Calculated properties

Within HSE, the In-S pair (In_Si–S_Si) in Si-I (charge 0, spin 1/2, about C3v symmetry, nucleus: S with 3 Si at 2.38 to 2.39 Å and 1 In at 2.69 Å, part of the defect, 2.38 Å from the atom with the most spin) (remark: probably depends on the cell's size) is found to have a ³³S nuclear quadrupole coupling constant of 16.0 MHz, a quadrupole asymmetry parameter of 0.00, a Voronoi atomic spin population ρ of 0.044 electrons, a net s-electron spin within the atom's projector augmented-wave sphere of 0.044 electrons, a N_p↑ − N_p↓ in the atom's PAW sphere of -0.012 electrons and a d-projected spin magnetization within the atom's PAW sphere of 0.003 electrons.
Within r²SCAN on HSE06 geometries, S on P's site next to S on P's site in zinc-blende GaP in F-43m (charge +1, spin 1/2, about C2v symmetry, nucleus: S with 4 Ga at 2.38 to 2.53 Å, part of the defect, 2.53 Å from the atom with the most spin, mean of 2 alike) (remark: this charge is never the stable one) is found to have a ³³S nuclear quadrupole coupling constant of 5.74 MHz and a Voronoi atomic spin population ρ of 0.104 electrons.